Task: estimate the GGA-PBEsol result for Sc4HfRu (space group P4/mmm).
Answer: ΔEf -0.20 eV atom⁻¹

Q: What does GGA-PBEsol give for TlIn4Br3I2 (space group C2/m, #12)?
A: The ΔEf is -0.66 eV atom⁻¹.

Q: What does GGA-PBEsol give for Ti3MoN2 (space group Imm2)?
A: The ΔEf is -1.21 eV atom⁻¹.

Q: What does GGA-PBEsol give for Sr3AsBr3 (space group Pm-3m)?
A: The ΔEf is -1.93 eV atom⁻¹.

Q: What does HSE06 hybrid DFT give for AgIn (space group P-1, #2) (remark: doubtful: it includes the strain energy of another functional's geometry)?
A: The ΔEf is -0.03 eV atom⁻¹.

Q: What does LAK give for LaSb2B2N (space group I4/mmm, #139)?
A: The ΔEf is -0.03 eV atom⁻¹.

Q: What does GGA-PBEsol give for Ca6AgAuSn4 (space group I4/mmm)?
A: The ΔEf is -0.64 eV atom⁻¹.

Task: estimate the HSE06 hybrid DFT result for Ta6As5P (space group P-62m, #189).
Answer: ΔEf -0.79 eV atom⁻¹